crystal & system & functional & C–O bond length [Å] & smallest bond length d(C–C) [Å] & max. C-C bond distance [Å] & height z (z = 0 at the top heavy atom of the adsorbate-free surface) [Å] \\
\hline
(101) surface of α-cristobalite SiO$_{2}$ with a single-silanol density of 4.9 nm⁻² & C atom (in a molecule with no bond to the surface; bonded to O and 2 C; one of 2 alike) of intact adsorbed hexafluoroacetylacetone (enol), adsorbate coverage of 0.61 per nm² & r2SCAN+rVV10 & 1.31 & 1.36 & 1.52 & 1.9 \\